First-principles data

At the PBEsol ΔSCF on r2SCAN+rVV10 geometries level, a Cl atom (in Cl2Si; bonded to Si; one of 2 alike) of reacted SiCl4 (split into Cl2Si (on N) and 2 × Cl (on Si)) on clean β-Si<sub>3</sub>N<sub>4</sub>(10-10) surface (surface coverage 0.76 nm⁻²) (remark: its lab check passed, but had no case like this; other products may be lower) shows a Cl 2p3/2 binding energy (referenced to the vacuum level of the adsorbate-free surface, calibrated to one measured line) of 205.66 eV.
At the PBEsol ΔSCF on r2SCAN+rVV10 geometries level, a Cl atom (bonded to Si; Cl-Si 2.13 Å) of intact adsorbed SiCl4 on NH<sub>2</sub>/H-terminated Si(100)-(2×1) (one of each per dimer, all NH<sub>2</sub> on the same side of the dimer row) (surface coverage 0.85 nm⁻²) (remark: its lab check passed, but had no case like this) shows a Cl 2p3/2 binding energy (referenced to the vacuum level of the adsorbate-free surface, calibrated to one measured line) of 203.16 eV.
According to PBEsol ΔSCF on r2SCAN+rVV10 geometries, a Cl atom (bonded to Zn of the surface; accepting an H bond from O) of reacted SiHCl3 (split into Cl2HSi (on O) and Cl (on Zn)) on hydroxylated wurtzite ZnO(0001) with a bridging OH density of 5.6 × 10¹⁴ cm⁻² (surface coverage 0.92 nm⁻²) (remark: its lab check passed, but had no case like this; the slab has an unscreened polarization field; the slab's own field lowers the top's lines by roughly 0.2 eV against the substrate's; other products may be lower) has a Cl 2p3/2 binding energy (referenced to the vacuum level of the adsorbate-free surface, calibrated to one measured line) of 201.32 eV.
At the HSE06 ΔSCF on r2SCAN+rVV10 geometries level, a Cl atom (bonded to 3 Y of the surface) of reacted SiMe3Cl (split into C3H9Si (on O) and Cl (on Y)) on hydroxylated bixbyite Y2O3(111), with 3.1 bridging OH per nm² (coverage 0.52 per nm²) (remark: its lab check passed, but had no case like this; other products may be lower) shows a Cl 2p3/2 binding energy (referenced to the vacuum level of the adsorbate-free surface, calibrated to one measured line) of 202.23 eV.
According to PBEsol ΔSCF on r2SCAN+rVV10 geometries, a Cl atom (bonded to Al of the surface) of reacted SiH2Cl2 (split into ClH2Si (on Al and F) and Cl (on Al)) on AlN(0001), with three F for every four top Al atoms (coverage 1.00 per nm²) (remark: its lab check passed, but had no case like this; the slab has an unscreened polarization field; the slab's own field lowers the top's lines by roughly 0.55 eV against the substrate's; other products may be lower) has a Cl 2p3/2 binding energy (referenced to the vacuum level of the adsorbate-free surface, calibrated to one measured line) of 204.35 eV.
According to r2SCAN ΔSCF on r2SCAN+rVV10 geometries, a Cl atom (in Cl3Ti; bonded to Ti, and to 2 Zr of the surface) of the adsorbed product of the step TiCl3* → TiCl2* + Cl* (earlier: TiCl4 dissociates at its bond to Cl) on bare monoclinic ZrO2(-111) (coverage 0.75 per nm²) (remark: its lab check passed, but had no case like this; the product may have lower forms) has a Cl 2p3/2 binding energy (referenced to the vacuum level of the adsorbate-free surface, calibrated to one measured line) of 203.53 eV.
At the HSE06 ΔSCF on r2SCAN+rVV10 geometries level, a Cl atom (bonded to Hf, and to Hf of the surface) of intact adsorbed HfCl4 on amorphous HfO<sub>2</sub> with 6.7 F atoms/nm² (surface coverage 0.84 nm⁻²) (remark: its lab check passed, but had no case like this; one small patch, and a learned potential made the glass; the surface is metastable, as it has a lower form; a bond of the surface opens) shows a Cl 2p3/2 binding energy (referenced to the vacuum level of the adsorbate-free surface, calibrated to one measured line) of 204.24 eV.
At the PBEsol ΔSCF on r2SCAN+rVV10 geometries level, a Cl atom (in Cl2HSi; bonded to Si) of reacted SiHCl3 (split into Cl2HSi (on Al) and Cl (on Al)) on pristine aluminum (111) substrate (surface coverage 0.91 nm⁻²) (remark: its lab check passed, but had no case like this; other products may be lower) shows a Cl 2p3/2 BE (vs. E<sub>F</sub>, one-point calibration to experiment) of 199.31 eV.
According to HSE06 ΔSCF on r2SCAN+rVV10 geometries, a Cl atom (bonded to Mo, and to In of the surface) of intact adsorbed MoO2Cl2 on clean bixbyite In<sub>2</sub>O<sub>3</sub>(111) surface (surface coverage 0.56 nm⁻²) (remark: its lab check passed, but had no case like this; at best metastable, as a reacted form is lower) has a Cl 2p3/2 binding energy (referenced to the vacuum level of the adsorbate-free surface, calibrated to one measured line) of 204.60 eV.
According to r2SCAN ΔSCF on r2SCAN+rVV10 geometries, a Cl atom (in Cl3Si; bonded to Si, and to Pd of the surface) of reacted SiCl4 (split into Cl3Si (on Pd) and Cl (on Pd)) on pristine palladium (111) substrate (surface coverage 0.95 nm⁻²) (remark: its lab check passed, but had no case like this; other products may be lower) has a Cl 2p3/2 BE (vs. E<sub>F</sub>, one-point calibration to experiment) of 198.22 eV.
According to r2SCAN ΔSCF on r2SCAN+rVV10 geometries, a Cl atom (bonded to 3 W of the surface; one of 3 alike) of reacted InCl3 (split into In (on W) and 3 × Cl (on W)) on pristine tungsten (110) substrate (surface coverage 0.88 nm⁻²) (remark: its lab check passed, but had no case like this; other products may be lower) has a Cl 2p3/2 BE (vs. E<sub>F</sub>, one-point calibration to experiment) of 199.59 eV.
At the r2SCAN ΔSCF on r2SCAN+rVV10 geometries level, a Cl atom (in a molecule with no bond to the surface; bonded to Si; one of 2 alike) of intact adsorbed SiMe2Cl2 on SiO<sub>2</sub> (amorphous, 4.1 surface OH per nm²) (surface coverage 0.69 nm⁻²) (remark: its lab check passed, but had no case like this; one small patch, and a learned potential made the glass; the surface is metastable, as it has a lower form) shows a Cl 2p3/2 binding energy (referenced to the vacuum level of the adsorbate-free surface, calibrated to one measured line) of 205.48 eV.